DFT results

Task: estimate the HSE06 result for Sr2Cd2SiGe (P4mm) (on the lattice of Sr2Mg2SiGe).
Answer: mean density of states in a window of roughly ±0.2 eV centred on E_F 0.160 states/eV per atom